Simulation summary

crystal	space group	case	method	remark	highest zone-center phonon [cm⁻¹]
TaCu3Se3Te	R3m, #160	-	PET-OMAD-S+D3(BJ) (machine-learned potential)	without LO-TO splitting	274
Ca-La-Ni compound CaLaNi	Cmcm, #63	-	DFT-PBEsol	without LO-TO splitting	166
BaAs2P	C2/m, #12	-	PET-OMAD-S (machine-learned potential)	without LO-TO splitting	413
zirconium titanium tin sulfide ZrTi2SnS8	P2/m, #10	-	rVV10	without LO-TO splitting	352
PbSrTeO6	P312, #149	shear strain of +3% between the [0001] and [11-20] directions	DFT-r2SCAN	without LO-TO splitting	676
ordered LaBr2I0.5Cl0.5	Amm2, #38	-	DFT-PBEsol	without LO-TO splitting	216
GaBr2I	P6_3/mmc, #194	biaxially strained by -0.5% in the (11-20) plane	DFT-r2SCAN	without LO-TO splitting	199
Al2Se2Te	I4_1md, #109	-4.5% strain applied along the [100] axis	DFT-PBEsol	without LO-TO splitting	434
TaHf3C2N2	Cmmm, #65	-	DFT-PBEsol	without LO-TO splitting	687
Al3BNP3	Cm, #8	-	DFT-r2SCAN	without LO-TO splitting	687
Hf-Mo compound Hf5Mo	Cmmm, #65	-	DFT-HSE06	without LO-TO splitting	204
tungsten tantalum vanadium carbide WTa2VC3	R3m, #160	-	SevenNet-0 (machine-learned potential)	without LO-TO splitting	612
ordered Zn0.5Cd0.5Te	P3m1, #156	-	r2SCAN+rVV10	without LO-TO splitting	204
barium scandium silver oxide Ba2ScAgO4	P4/mmm, #123	-	DFT-PBEsol	without LO-TO splitting	620
Pt3Au2	P-3m1	-	DFT-PBEsol	without LO-TO splitting	167
GaCuSeTe	I2_12_12_1, #24	biaxially strained by +1.6% in the (100) plane	DFT-PBEsol	without LO-TO splitting	217